Calculations on Sc5FeSe6 in P-31m with rev-vdW-DF2 (remark: not the ground state) yield a total magnetic moment per atom of 0.17 Bohr magnetons per atom.

With MACE-MPA-0 (machine-learned potential), we obtain for tetragonal Ag₂NiSi in I4/mmm an elastic stiffness coefficient c11 of 134.0 GPa, an elastic stiffness coefficient c12 of 153.0 GPa, an elastic stiffness coefficient c13 of 85.13 GPa, an elastic stiffness coefficient c33 of 122.8 GPa and an elastic stiffness coefficient c44 of 30.33 GPa.